Computed values

compound, case, method, remark, partial charge of the attacked tin from Bader analysis [e], Bader effective charge of the departing O atom [e]
SnO2 with an amorphous structure, "reaction Sn-O + HBr → Sn-Br + H-O of one molecule with one Sn-O bond, one 1.93 Å bond in a 128° Sn–O–Sn bridge, selected for low TS energy, attacked Sn center bearing 5 O, leaving O shared by 2 Sn, evaluated prior to the molecule's arrival", r²SCAN+rVV10, a learned potential made the glass, 2.50, -1.23